R3m NiS(02-21) on F-43m BeTe(110) was studied in r²SCAN+rVV10, where its shortest distance across the interface equals 2.05 Å and its dipole potential step across the interface equals 0.464 eV.

a Ru2Si/Si(110) Schottky contact was studied in DFT-r2SCAN, where its interfacial energy equals -0.158 J/m².

Within r²SCAN+rVV10, a film of LaSn3(100) [Pm-3m] on BaSnF6(01-12) [R-3] is found to have a shortest distance across the interface of 2.27 Å and a dipole potential step across the interface of -0.811 eV.

P-6m2 MoC(10-10) on Pm-3m BaSnO3(110), fit 2 was studied in r²SCAN+rVV10 (remark: this method failed a lab check: work of separation), where its work of separation (WoS) equals 1.84 J/m².

As measured, Pt on ZnSe has a Schottky barrier for electrons of 1.4 eV (298 K, vacuum-cleaved surface, photoresponse). Within r²SCAN+rVV10 with HSE06 band edges, Fm-3m Pt(100) on F-43m ZnSe(100), fit 2 (remark: this method failed a lab check: a barrier's change between two metals on one substrate) is found to have an n-type Schottky barrier of 1.31 eV and a p-type Schottky barrier of 1.03 eV.

Within DFT-r2SCAN, PrPt4Ga (P-6m2) is found to have a ρ of 14.85 g/cc, an energy relative to the most stable decomposition products of 87 meV atom⁻¹ and a DOS(EF) of 0.45 per eV per atom.

Within r²SCAN+rVV10, a film of Mo(100) [Im-3m] on NbC(100) [Fm-3m] is found to have a work of separation (WoS) of 5.63 J/m², a shortest distance across the interface of 2.07 Å and a contact potential across the interface of 0.152 eV.

Within r²SCAN+rVV10 with HSE06 band edges, the RbLuSe2(0001) [R-3m]/BaSnO3(100) [Pm-3m] interface is found to have a valence band discontinuity ΔEv (positive if higher in RbLuSe2) of 2.48 eV and a conduction band discontinuity ΔEc (positive if higher in RbLuSe2) of 2.55 eV.

Within r²SCAN+rVV10 with HSE06 band edges, F-43m GaAs(110) on P63/mmc WSe2(0001) is found to have a valence band discontinuity ΔEv (positive if higher in GaAs) of -0.0676 eV and a conduction band discontinuity ΔEc (positive if higher in GaAs) of -0.177 eV.

Hg4O16PbSn3Zn4 (P2) was studied in DFT-HSE06, where its computed band gap equals 1.5 eV.

Within r²SCAN+rVV10 with HSE06 band edges, Ru(10-10) [P6_3/mmc] deposited on CuAlO2(01-12) [R-3m] (remark: this method failed a lab check: a barrier's change between two metals on one substrate) is found to have an n-type Schottky barrier of 1.89 eV and a p-type Schottky barrier of 1.61 eV.

Within a dielectric-dependent hybrid + SOC, the junction between SrTiO3 and NaSbO3 on NdGaO3(001) is found to have a valence band discontinuity ΔEv (positive if higher in SrTiO3) of 1.16 eV, a computed band gap Eg of SrTiO3 of 3.52 eV and a computed band gap Eg of NaSbO3 of 3.60 eV.